Computed values

Compound  Symmetry  System  Theory  Remark  Static permittivity  measured
HfSn2GeN4  #8  +3% uniaxial strain along [010], other dimensions held  r2SCAN  -  20  -
CaSbO2Cl  #11  -2% biaxial strain in the (001) plane  PBEsol  -  12  -
beta-Ga2Se3  -  +3% biaxial strain in the (010) plane  r2SCAN  -  11  -
BaNb2O6  C2/m  -  PBEsol  -  17  BaNb2O6 (hexagonal): static permittivity = 42 (ceramic, microwave frequency)
SrBaNa2Sb2  #115  -  PBEsol  -  11  -
Al3GaPAs3  #8  -  r2SCAN  -  11  -
NaHClBr  #8  +0.75% biaxial strain in the (100) plane  r2SCAN  -  7  -
SrMgZn2F8  Cmmm  +2.4% biaxial strain in the (001) plane, other dimensions held  r2SCAN  -  11  -
ZrHfBa2N4  #82  -  PBEsol  -  17  -
BeK2Rb2AsP  #160  -3% uniaxial strain along [11-20], other dimensions held  PBEsol  doubtful  8  -
TiSiC2  #160  -1% biaxial strain in the (0001) plane  PBEsol  doubtful  22  -
MgCdZn2Se3S  Cm  -  PBEsol  -  9  -